a mean-field microkinetic model on RPBE//rev-vdW-DF2 (worse than guessing on published processes) predicts that thermal ALD of Ni2Al3 on Al-terminated Ni2Al3(10-11) from NiCp(NO), then Al(N(CH3)2)3, then H2 (doses: 10 Pa for 2 s then 100 Pa for 10 s then 100 Pa for 10 s, with 5 s purges) (remark: this model missed its lab check; growth from the precursor alone may be false; the model has no sink for the precursor's carbon, so any that stays limits growth; saturation is unsure, as dense layers rebuild the surface; no growth of Ni2Al3, with solid Al2O3 favoured; that may be false, as this functional puts deposition too far uphill) has a net per-cycle Al growth at 100 °C of 0.00 atoms/nm², a net per-cycle Ni growth at 100 °C of 0.00 atoms/nm², a net per-cycle Al growth at 200 °C of 0.00 atoms/nm² and a net per-cycle Ni growth at 200 °C of 0.00 atoms/nm².